DFT results

[r²SCAN] Zr2FeAl3 (P63/mmc): density = 5.20 g/cm³, cohesive energy = 4.98 eV/atom, states at Fermi level = 0.59 per eV per atom
[r2SCAN+U+rVV10] SrCaFe2O4 (I4/mmm): volume = 13.0 Å³ per atom